Simulation summary

At the r²SCAN level, an O atom (bonded to 1 In, 1 Ga and 1 Zn; 3.97 Å from the defect) at interstitial H (charge -1; as a hydroxyl; nearest metals Ga at 2.5 Å, In at 2.6 Å, Zn at 2.6 Å, Zn at 3.0 Å and In at 3.1 Å) in amorphous mixed oxide of indium, gallium and zinc in the atomic proportions 3:2:1 (remark: such values missed their lab check; a learned potential made the glass; it may ionize in a larger cell; metals trap two of the electrons, and in HSE06 such forms are almost never as stable as charge +1; includes a lasting rearrangement of the glass) shows a quadrupole coupling C_Q of ¹⁷O of 4.75 MHz and a field-gradient asymmetry η of 0.43.

According to HSE06 on r2SCAN geometries, an O atom (bonded to 3 In and 1 Ga; 3.18 Å from the defect) at two interstitial H from a split H2 (charge 0; as one H on metal and a hydroxyl; the metals nearest to either H are In at 1.8 Å, Ga at 2.6 Å, In at 2.7 Å, In at 2.7 Å and In at 2.8 Å) in amorphous In-Ga oxide (In:Ga = 2:1) (remark: such values missed their lab check; a learned potential made the glass) has a quadrupole coupling C_Q of ¹⁷O of 2.33 MHz.

According to r²SCAN, an O atom (bonded to 4 In and 1 Zn; 3.08 Å from the defect) at an O vacancy holding one H (charge +1; as H on metal; the missing O was bonded to 2 In and 2 Zn; nearest metals In at 1.9 Å, Zn at 2.0 Å, Zn at 2.4 Å, In at 2.6 Å and Ga at 3.5 Å) in amorphous In-Ga-Zn oxide (In:Ga:Zn = 5:1:3) (remark: such values missed their lab check; a learned potential made the glass) has a quadrupole coupling C_Q of ¹⁷O of -2.23 MHz and a field-gradient asymmetry η of 0.62.

According to LAK on r2SCAN geometries, an O atom (bonded to 3 Ga at 1.87 to 1.91 Å) (the lower in coupling of 2 such) in Ga<sub>2</sub>O<sub>3</sub> (amorphous) (quenched, defect-free, sample ID 5) (remark: such values missed their lab check; a learned potential made the glass) has a quadrupole coupling C_Q of ¹⁷O of 5.22 MHz.

According to r²SCAN, an O atom (bonded to 2 In and 2 Ga; to 1 In and 2 Ga without the defect; 3.91 Å from the defect) at an O vacancy holding one H (charge -1; as H on metal; the missing O was bonded to 1 In and 2 Ga; nearest metals Ga at 2.0 Å, Ga at 2.2 Å, In at 2.3 Å, In at 2.8 Å and In at 3.5 Å) in amorphous ternary oxide containing indium and gallium in a mole ratio of 1 to 1 (remark: such values missed their lab check; a learned potential made the glass; metals trap two of the electrons, and in HSE06 such forms are almost never as stable as charge +1; includes a lasting rearrangement of the glass) has a quadrupole coupling C_Q of ¹⁷O of 3.22 MHz and a field-gradient asymmetry η of 0.52.

According to LAK on r2SCAN geometries, an O atom (bonded to 1 In, 1 Ga and 1 Zn; 3.61 Å from the defect) at an O vacancy holding two H (charge 0; as two H on metals; the missing O was bonded to 2 In and 1 Ga; nearest metals In at 1.8 Å, Ga at 2.0 Å, In at 2.9 Å, Zn at 3.1 Å and In at 3.3 Å) in amorphous mixed oxide of indium, gallium and zinc in the atomic proportions 3:1:1 (remark: such values missed their lab check; a learned potential made the glass; includes a lasting rearrangement of the glass) has a quadrupole coupling C_Q of ¹⁷O of 4.89 MHz.

According to r2SCAN with semicore states, an O atom (bonded to 3 Ga at 1.79 to 2.08 Å) in amorphous ternary oxide containing indium and gallium in a mole ratio of 1 to 2 (quenched, defect-free, sample ID 4) (remark: such values missed their lab check; a learned potential made the glass) has a quadrupole coupling C_Q of ¹⁷O of 4.68 MHz.

At the LAK on r2SCAN geometries level, an O atom (bonded to 3 In and 1 Zn; 3.24 Å from the defect) at interstitial H (charge +1; as a hydroxyl; nearest metals In at 2.4 Å, In at 2.4 Å, Ga at 2.4 Å, Zn at 2.6 Å and Zn at 3.2 Å) in amorphous mixed oxide of indium, gallium and zinc in the atomic proportions 3:1:2 (remark: such values missed their lab check; a learned potential made the glass) shows a quadrupole coupling C_Q of ¹⁷O of -1.38 MHz.

According to HSE06 on r2SCAN geometries, an O atom (bonded to 1 Ga and 2 Zn; 3.15 Å from the defect) at an O vacancy (charge +2; the missing O was bonded to 1 Ga and 2 Zn; nearest metals Zn at 2.0 Å, Ga at 2.0 Å, Zn at 2.2 Å, Ga at 3.2 Å and Zn at 3.2 Å) in amorphous ternary oxide containing gallium and zinc in a mole ratio of 1 to 2 (remark: such values missed their lab check; a learned potential made the glass; includes a lasting rearrangement of the glass) has a quadrupole coupling C_Q of ¹⁷O of 4.82 MHz.

According to r2SCAN with semicore states, an O atom (bonded to 3 Ga at 1.80 to 2.01 Å) (the lower in coupling of 2 such) in amorphous ternary oxide containing gallium and zinc in a mole ratio of 5 to 1 (quenched, defect-free, sample ID 6) (remark: such values missed their lab check; a learned potential made the glass) has a quadrupole coupling C_Q of ¹⁷O of 4.25 MHz.

At the r2SCAN with semicore states level, an O atom (bonded to 1 Ga and 2 Zn at 1.81 to 1.98 Å) in amorphous mixed oxide of indium, gallium and zinc in the atomic proportions 1:3:6 (quenched, defect-free, sample ID 6) (remark: such values missed their lab check; a learned potential made the glass) shows a quadrupole coupling C_Q of ¹⁷O of 4.22 MHz.

According to HSE06 on r2SCAN geometries, an O atom (bonded to 1 In and 2 Ga; 3.29 Å from the defect) at an O vacancy (charge +2; the missing O was bonded to 1 In and 2 Ga; nearest metals Ga at 2.1 Å, Ga at 2.3 Å, In at 2.4 Å, Ga at 3.1 Å and Ga at 3.2 Å) in amorphous ternary oxide containing indium and gallium in a mole ratio of 1 to 5 (remark: such values missed their lab check; a learned potential made the glass; includes a lasting rearrangement of the glass) has a quadrupole coupling C_Q of ¹⁷O of 5.39 MHz.

According to LAK on r2SCAN geometries, an O atom (bonded to 1 In, 1 Ga and 1 Zn; 3.33 Å from the defect) at interstitial H (charge -1; as H on metal; nearest metals In at 1.9 Å, Ga at 1.9 Å, Zn at 2.6 Å, Ga at 2.8 Å and Zn at 3.1 Å) in amorphous mixed oxide of indium, gallium and zinc in the atomic proportions 1:4:1 (remark: such values missed their lab check; a learned potential made the glass; usually not the lowest form at this charge; includes a lasting rearrangement of the glass) has a quadrupole coupling C_Q of ¹⁷O of 4.94 MHz.

At the r²SCAN level, an O atom (bonded to 2 Ga and 2 Zn; 3.53 Å from the defect) at an O vacancy with one H 4.8 Å away (charge -1; as H on metal; the missing O was bonded to 1 In and 2 Zn; the metals nearest to the vacant site are In at 1.4 Å, Zn at 2.0 Å, Zn at 2.5 Å, Zn at 3.1 Å and Zn at 3.3 Å) in amorphous mixed oxide of indium, gallium and zinc in the atomic proportions 1:1:2 (remark: such values missed their lab check; a learned potential made the glass; metals trap two of the electrons, and in HSE06 such forms are almost never as stable as charge +1) shows a quadrupole coupling C_Q of ¹⁷O of -1.39 MHz and a field-gradient asymmetry η of 0.41.

At the HSE06 on r2SCAN geometries level, an O atom (bonded to 3 In and 1 Ga; 2.41 Å from the defect) at an O vacancy holding one H (charge -1; as H on metal; the missing O was bonded to 1 In, 1 Ga and 1 Zn; nearest metals Ga at 1.5 Å, In at 1.9 Å, Zn at 2.4 Å, Ga at 3.4 Å and Ga at 3.6 Å) in amorphous In-Ga-Zn oxide (In:Ga:Zn = 2:1:1) (remark: such values missed their lab check; a learned potential made the glass; it may ionize in a larger cell; metals trap two of the electrons, and in HSE06 such forms are almost never as stable as charge +1) shows a quadrupole coupling C_Q of ¹⁷O of 1.96 MHz.

At the HSE06 on r2SCAN geometries level, an O atom (bonded to 2 In and 1 Ga; to 3 In and 1 Ga without the defect; 3.36 Å from the defect) at interstitial H (charge +1; as a hydroxyl; nearest metals In at 2.7 Å, In at 2.7 Å, In at 2.8 Å, In at 2.9 Å and In at 3.0 Å) in amorphous ternary oxide containing indium and gallium in a mole ratio of 3 to 1 (remark: such values missed their lab check; a learned potential made the glass; includes a lasting rearrangement of the glass) shows a quadrupole coupling C_Q of ¹⁷O of 3.88 MHz.

According to HSE06 on r2SCAN geometries, an O atom (bonded to 3 Ga; 3.85 Å from the defect) at an O vacancy (charge +2; the missing O was bonded to 2 Ga and 1 Zn; nearest metals Zn at 1.7 Å, Ga at 2.2 Å, Ga at 2.6 Å, Ga at 3.1 Å and Zn at 3.1 Å) in amorphous ternary oxide containing gallium and zinc in a mole ratio of 2 to 1 (remark: such values missed their lab check; a learned potential made the glass; includes a lasting rearrangement of the glass) has a quadrupole coupling C_Q of ¹⁷O of 6.10 MHz.

According to HSE06 on r2SCAN geometries, an O atom (bonded to 1 In, 1 Ga and 1 Zn; 2.79 Å from the defect) at an O vacancy holding one H (charge +1; as H on metal; the missing O was bonded to 3 In; nearest metals In at 2.0 Å, In at 2.1 Å, In at 2.4 Å, Ga at 3.1 Å and Zn at 3.3 Å) in amorphous mixed oxide of indium, gallium and zinc in the atomic proportions 2:3:1 (remark: such values missed their lab check; a learned potential made the glass) has a quadrupole coupling C_Q of ¹⁷O of 5.56 MHz.

At the r²SCAN level, an O atom (bonded to 4 Zn; 3.65 Å from the defect) at interstitial H (charge +1; as a hydroxyl; nearest metals Zn at 2.5 Å, Zn at 2.6 Å, Zn at 2.6 Å, Zn at 2.7 Å and Zn at 2.7 Å) in amorphous ternary oxide containing gallium and zinc in a mole ratio of 1 to 5 (remark: such values missed their lab check; a learned potential made the glass; includes a lasting rearrangement of the glass) shows a quadrupole coupling C_Q of ¹⁷O of -2.35 MHz and a field-gradient asymmetry η of 0.68.

At the r²SCAN level, an O atom (bonded to 3 In and 1 Zn; 3.80 Å from the defect) at interstitial H (charge -1; as H on metal; nearest metals In at 1.8 Å, Zn at 2.6 Å, In at 3.1 Å, Zn at 3.1 Å and Zn at 3.1 Å) in amorphous ternary oxide containing indium and zinc in a mole ratio of 1 to 1 (remark: such values missed their lab check; a learned potential made the glass; usually not the lowest form at this charge; the sign means little, as η is near 1) shows a quadrupole coupling C_Q of ¹⁷O of 1.46 MHz and a field-gradient asymmetry η of 0.99.

According to LAK on r2SCAN geometries, an O atom (bonded to 1 In and 2 Ga; 3.97 Å from the defect) at interstitial H (charge -1; as H on metal; nearest metals In at 1.8 Å, In at 2.0 Å, Zn at 2.4 Å, Zn at 2.7 Å and In at 3.2 Å) in amorphous mixed oxide of indium, gallium and zinc in the atomic proportions 2:1:2 (remark: such values missed their lab check; a learned potential made the glass; usually not the lowest form at this charge) has a quadrupole coupling C_Q of ¹⁷O of 4.70 MHz.

At the LAK on r2SCAN geometries level, an O atom (bonded to 1 Ga and 2 Zn at 1.85 to 1.95 Å) in amorphous mixed oxide of indium, gallium and zinc in the atomic proportions 1:3:2 (quenched, defect-free, sample ID 8) (remark: such values missed their lab check; a learned potential made the glass) shows a quadrupole coupling C_Q of ¹⁷O of 4.11 MHz.

At the LAK on r2SCAN geometries level, an O atom (bonded to 2 In, 1 Ga and 1 Zn; 2.75 Å from the defect) at an O vacancy holding one H (charge -1; as H on metal; the missing O was bonded to 2 In and 1 Ga; nearest metals Ga at 2.0 Å, In at 2.4 Å, In at 2.4 Å, Zn at 3.1 Å and Ga at 3.1 Å) in amorphous mixed oxide of indium, gallium and zinc in the atomic proportions 2:1:3 (remark: such values missed their lab check; a learned potential made the glass; it may ionize in a larger cell; metals trap two of the electrons, and in HSE06 such forms are almost never as stable as charge +1; includes a lasting rearrangement of the glass) shows a quadrupole coupling C_Q of ¹⁷O of -3.10 MHz.

According to HSE06 on r2SCAN geometries, an O atom (bonded to 3 In; 3.53 Å from the defect) at an O vacancy holding one H (charge -1; as H on metal; the missing O was bonded to 4 In; nearest metals In at 1.9 Å, In at 2.0 Å, In at 2.3 Å, In at 2.9 Å and Zn at 3.7 Å) in amorphous ternary oxide containing indium and zinc in a mole ratio of 5 to 1 (remark: such values missed their lab check; a learned potential made the glass; it may ionize in a larger cell; metals trap two of the electrons, and in HSE06 such forms are almost never as stable as charge +1) has a quadrupole coupling C_Q of ¹⁷O of 4.37 MHz.

At the LAK on r2SCAN geometries level, an O atom (bonded to 4 Zn at 1.93 to 2.04 Å) in amorphous ternary oxide containing indium and zinc in a mole ratio of 1 to 5 (quenched, defect-free, sample ID 3) (remark: such values missed their lab check; a learned potential made the glass) shows a quadrupole coupling C_Q of ¹⁷O of 1.69 MHz.

According to r²SCAN, an O atom (neighbours Zn at 2.12 Å (which has 5 O), In at 2.13 Å (6 O), In at 2.14 Å (6 O), In at 2.26 Å (4 O); 3.0 Å from the defect) at an O vacancy holding one H (charge -1; as H on metal; the missing O was bonded to 4 In; nearest metals In at 2.0 Å, In at 2.4 Å, Zn at 2.6 Å, In at 2.8 Å and In at 2.8 Å) in amorphous mixed oxide of indium, gallium and zinc in the atomic proportions 10:1:1 (remark: such values missed their lab check; a learned potential made the glass; it may ionize in a larger cell; metals trap two of the electrons, and in HSE06 such forms are almost never as stable as charge +1; includes a lasting rearrangement of the glass) has a quadrupole coupling C_Q of ¹⁷O of 2.63 MHz and a field-gradient asymmetry η of 0.75.

At the LAK on r2SCAN geometries level, an O atom (bonded to 4 In; 2.76 Å from the defect) at an O vacancy holding two H (charge 0; as two H on metals; the missing O was bonded to 4 In; nearest metals In at 2.0 Å, In at 2.2 Å, In at 2.3 Å, In at 2.4 Å and In at 3.3 Å) in In<sub>2</sub>O<sub>3</sub> (amorphous) (remark: such values missed their lab check; a learned potential made the glass) shows a quadrupole coupling C_Q of ¹⁷O of 1.29 MHz.

At the r2SCAN with semicore states level, an O atom (bonded to 1 In and 2 Zn at 1.91 to 2.05 Å) in amorphous ternary oxide containing indium and zinc in a mole ratio of 1 to 3 (quenched, defect-free, sample ID 6) (remark: such values missed their lab check; a learned potential made the glass) shows a quadrupole coupling C_Q of ¹⁷O of 4.06 MHz.

According to r²SCAN, an O atom (bonded to 4 Zn; 3.11 Å from the defect) at interstitial H (charge -1; as H on metal; nearest metals Zn at 1.6 Å, Zn at 1.8 Å, Zn at 2.7 Å, Zn at 3.0 Å and Ga at 3.1 Å) in amorphous mixed oxide of indium, gallium and zinc in the atomic proportions 1:1:4 (remark: such values missed their lab check; a learned potential made the glass; usually not the lowest form at this charge) has a quadrupole coupling C_Q of ¹⁷O of -2.77 MHz and a field-gradient asymmetry η of 0.49.

According to LAK on r2SCAN geometries, an O atom (bonded to 4 In; 2.86 Å from the defect) at an O vacancy with one H 4.0 Å away (charge -1; as H on metal; the missing O was bonded to 4 In; the metals nearest to the vacant site are In at 1.7 Å, In at 1.9 Å, In at 2.0 Å, Zn at 3.7 Å and Ga at 3.8 Å) in amorphous mixed oxide of indium, gallium and zinc in the atomic proportions 4:1:1 (remark: such values missed their lab check; a learned potential made the glass; metals trap two of the electrons, and in HSE06 such forms are almost never as stable as charge +1; the sign means little, as η is near 1) has a quadrupole coupling C_Q of ¹⁷O of -2.46 MHz.

According to LAK on r2SCAN geometries, an O atom (bonded to 1 In, 1 Ga and 2 Zn; 3.53 Å from the defect) at an O vacancy holding two H (charge 0; as two H on metals; the missing O was bonded to 4 Zn; nearest metals Zn at 1.9 Å, Zn at 1.9 Å, Zn at 1.9 Å, Zn at 2.2 Å and Ga at 3.5 Å) in amorphous mixed oxide of indium, gallium and zinc in the atomic proportions 5:1:6 (remark: such values missed their lab check; a learned potential made the glass) has a quadrupole coupling C_Q of ¹⁷O of -3.66 MHz.

According to LAK on r2SCAN geometries, an O atom (bonded to 4 In; 2.79 Å from the defect) at an O vacancy holding two H (charge +2; as one H on metal and a hydroxyl; the missing O was bonded to 4 In; nearest metals In at 2.1 Å, In at 2.3 Å, In at 2.3 Å, In at 2.7 Å and Zn at 3.7 Å) in amorphous ternary oxide containing indium and zinc in a mole ratio of 2 to 1 (remark: such values missed their lab check; a learned potential made the glass) has a quadrupole coupling C_Q of ¹⁷O of 2.89 MHz.